Simulation summary

At the rev-vdW-DF2 level, Ir(111) with adsorbed OH shows a minimum bond length from adsorbed-species oxygen to surface iridium of 2.15 Å and an O–H bond length in the adsorbate of 0.98 Å.